Computed values

compound, space group, method, result
palladium nickel germanide (PdNiGe), P6_3/mmc, DFT-PBEsol, heat of formation -0.39 eV per atom
epsilon-Ni3N, -, PET-OMat-S (machine-learned potential), volume 9.8 Å³ per atom
HgHfCO, P3m1, mBJ, hole effective mass (harmonic mean over directions) 1.394 m0
C15 ScAl2, -, PW91, DOS within ~0.2 eV of E_F 0.618 states/eV per atom